Calculated properties

In-Ga-Zn oxide (amorphous, 10:1:1 metal atomic ratio), O atom (bonded to 3 In; to 4 In without the defect; 2.92 Å from the defect) at an O vacancy (charge +2; the missing O was bonded to 3 In and 1 Ga; nearest metals Ga at 2.2 Å, In at 2.3 Å, In at 2.8 Å and Ga at 3.9 Å)
functional: r2SCAN
remark: not checked against measurements; a learned potential made the glass; includes a lasting rearrangement of the glass; without the cell's charged background, about 0.2 eV higher per unit of positive charge; with the core hole its sign may differ
initial-state O 1s binding energy relative to the average for oxygen in the defect-free film: -0.07 eV
initial-state chemical shift of the O 1s XPS binding energy from the same atom's defect-free value: -0.02 eV

In-Ga-Zn oxide (amorphous, 1:3:2 metal atomic ratio), O atom (bonded to 1 In, 1 Ga and 2 Zn; 3.40 Å from the defect) at interstitial H (charge +1; as a hydroxyl; nearest metals Ga at 2.4 Å, Zn at 2.6 Å, Ga at 2.7 Å, Ga at 2.9 Å and Zn at 3.0 Å)
functional: r2SCAN
remark: not checked against measurements; a learned potential made the glass; without the cell's charged background, about 0.2 eV higher per unit of positive charge; with the core hole its sign may differ
initial-state O 1s binding energy relative to the average for oxygen in the defect-free film: 0.48 eV
initial-state chemical shift of the O 1s XPS binding energy from the same atom's defect-free value: -0.01 eV

reduced-density amorphous InGaZnO4 (ρ = 5.53 g cm⁻³), O atom (bonded to 1 In, 1 Ga and 2 Zn; 3.60 Å from the defect) at two interstitial H from a split H2 (charge 0; as one H on metal and a hydroxyl; the metals nearest to either H are Zn at 1.6 Å, Ga at 2.4 Å, Zn at 2.5 Å, Ga at 2.6 Å and Zn at 2.7 Å)
functional: r2SCAN
remark: not checked against measurements; a learned potential made the glass; with the core hole its sign may differ
initial-state O 1s binding energy relative to the average for oxygen in the defect-free film: -0.65 eV
initial-state chemical shift of the O 1s XPS binding energy from the same atom's defect-free value: -0.07 eV

In-Ga-Zn oxide (amorphous, 5:1:3 metal atomic ratio), O atom (of a hydroxyl; neighbours Zn at 2.09 Å (which has 5 O), In at 2.13 Å (5 O), In at 2.49 Å (5 O); H at 1.002 Å; 1.0 Å from the defect) at interstitial H (charge -1; as a hydroxyl; nearest metals Zn at 2.3 Å, Zn at 2.4 Å, In at 2.5 Å, Zn at 2.7 Å and Ga at 2.8 Å)
functional: r2SCAN
remark: not checked against measurements; a learned potential made the glass; the structure isn't a minimum in HSE06; it may ionize in a larger cell; metals trap two of the electrons, and in HSE06 such forms are almost never as stable as charge +1; includes a lasting rearrangement of the glass; without the cell's charged background, about 0.2 eV higher per unit of positive charge; with the core hole its sign may differ
initial-state O 1s binding energy relative to the average for oxygen in the defect-free film: 0.88 eV
initial-state chemical shift of the O 1s XPS binding energy from the same atom's defect-free value: 0.99 eV

amorphous gallium-zinc oxide (1:5 Ga:Zn), O atom (bonded to 1 Ga and 3 Zn; 2.76 Å from the defect) at an O vacancy with one H 2.8 Å away (charge -1; as H on metal; the missing O was bonded to 1 Ga and 2 Zn; the metals nearest to the vacant site are Zn at 1.5 Å, Ga at 1.6 Å, Zn at 1.9 Å, Zn at 3.2 Å and Zn at 3.5 Å)
functional: r2SCAN
remark: not checked against measurements; a learned potential made the glass; metals trap two of the electrons, and in HSE06 such forms are almost never as stable as charge +1; without the cell's charged background, about 0.2 eV higher per unit of positive charge; with the core hole its sign may differ
initial-state O 1s binding energy relative to the average for oxygen in the defect-free film: 0.00 eV
initial-state chemical shift of the O 1s XPS binding energy from the same atom's defect-free value: -0.24 eV

amorphous indium-zinc oxide (5:1 In:Zn), O atom (bonded to 3 In; 2.82 Å from the defect) at two interstitial H from a split H2 (charge 0; as one H on metal and a hydroxyl; the metals nearest to either H are In at 1.8 Å, Zn at 2.3 Å, In at 2.6 Å, In at 2.8 Å and In at 3.2 Å)
functional: r2SCAN
remark: not checked against measurements; a learned potential made the glass; with the core hole its sign may differ
initial-state O 1s binding energy relative to the average for oxygen in the defect-free film: -0.26 eV
initial-state chemical shift of the O 1s XPS binding energy from the same atom's defect-free value: 0.19 eV

amorphous indium-gallium oxide (2:1 In:Ga), O atom (neighbours Ga at 1.94 Å (which has 5 O), In at 2.13 Å (6 O), In at 2.23 Å (6 O), In at 2.27 Å (6 O)), sample 3, generated by quenching, no defect introduced
functional: r2SCAN
remark: not checked against measurements; a learned potential made the glass
initial-state O 1s binding energy relative to the average for oxygen in the defect-free film: 0.28 eV

amorphous In-Ga-Zn oxide (In:Ga:Zn = 3:1:1), O atom (bonded to 1 In and 2 Ga; 3.92 Å from the defect) at an O vacancy with one H 3.6 Å away (charge -1; as H on metal; the missing O was bonded to 2 In and 1 Zn; the metals nearest to the vacant site are In at 1.6 Å, In at 2.1 Å, In at 2.2 Å, Zn at 2.6 Å and Zn at 3.1 Å)
functional: r2SCAN
remark: not checked against measurements; a learned potential made the glass; it may ionize in a larger cell; metals trap two of the electrons, and in HSE06 such forms are almost never as stable as charge +1; without the cell's charged background, about 0.2 eV higher per unit of positive charge; with the core hole its sign may differ
initial-state O 1s binding energy relative to the average for oxygen in the defect-free film: -0.41 eV
initial-state chemical shift of the O 1s XPS binding energy from the same atom's defect-free value: -0.14 eV

amorphous indium-gallium oxide (1:2 In:Ga), O atom (bonded to 2 Ga; to 1 In and 2 Ga without the defect; 1.43 Å from the defect) at an O vacancy (charge +2; the missing O was bonded to 1 In and 2 Ga; nearest metals In at 2.4 Å, Ga at 2.5 Å, Ga at 2.6 Å, Ga at 2.8 Å and Ga at 3.2 Å)
functional: r2SCAN
remark: not checked against measurements; a learned potential made the glass; includes a lasting rearrangement of the glass; without the cell's charged background, about 0.2 eV higher per unit of positive charge; with the core hole its sign may differ
initial-state O 1s binding energy relative to the average for oxygen in the defect-free film: -0.65 eV
initial-state chemical shift of the O 1s XPS binding energy from the same atom's defect-free value: -0.11 eV

amorphous In-Zn oxide (In:Zn = 2:1), O atom (bonded to 1 In and 3 Zn; 3.41 Å from the defect) at interstitial H (charge -1; as H on metal; nearest metals Zn at 1.7 Å, In at 1.9 Å, In at 2.7 Å, In at 3.1 Å and In at 3.2 Å)
functional: r2SCAN
remark: not checked against measurements; a learned potential made the glass; usually not the lowest form at this charge; without the cell's charged background, about 0.2 eV higher per unit of positive charge; with the core hole its sign may differ
initial-state O 1s binding energy relative to the average for oxygen in the defect-free film: -0.27 eV
initial-state chemical shift of the O 1s XPS binding energy from the same atom's defect-free value: 0.07 eV

In-Ga-Zn oxide (amorphous, 1:1:2 metal atomic ratio), O atom (bonded to 1 In and 2 Ga; 2.95 Å from the defect) at two interstitial H from a split H2 (charge 0; as one H on metal and a hydroxyl; the metals nearest to either H are Zn at 1.6 Å, Zn at 2.5 Å, In at 2.6 Å, In at 2.6 Å and In at 2.8 Å)
functional: r2SCAN
remark: not checked against measurements; a learned potential made the glass; with the core hole its sign may differ
initial-state O 1s binding energy relative to the average for oxygen in the defect-free film: -0.28 eV
initial-state chemical shift of the O 1s XPS binding energy from the same atom's defect-free value: 0.14 eV

amorphous gallium-zinc oxide (1:2 Ga:Zn), O atom (neighbours Ga at 1.80 Å (which has 4 O), Ga at 1.89 Å (4 O), Zn at 1.98 Å (4 O)), sample 3, generated by quenching, no defect introduced
functional: r2SCAN
remark: not checked against measurements; a learned potential made the glass
initial-state O 1s binding energy relative to the average for oxygen in the defect-free film: -0.08 eV